PBE+D3(BJ) gives Hf2P3I3 [Pm] (+0.8% biaxial strain in the (001) plane) a longest center-to-vertex distance in the Hf coordination polyhedron of 2.567 Å and a strain component in the direction normal to (001) of -0.651 %.
r²SCAN gives Hf4CN2 [Cmme] (at 2.5 GPa) a longest center-to-vertex distance in the Hf coordination polyhedron of 2.277 Å and a volume strain εV of -1.046 %.
r²SCAN gives HfSnS3O [Cm] (+2.4% uniaxial strain along [010]) a longest center-to-vertex distance in the Hf coordination polyhedron of 2.203 Å and a mean strain normal to the load axis of -0.478 %.
PBE predicts that Fe2HfSi2 [Pbcm] (-1.5% biaxial strain in the (100) plane) has a longest center-to-vertex distance in the Hf coordination polyhedron of 3.291 Å and a strain component in the direction normal to (100) of 0.919 %.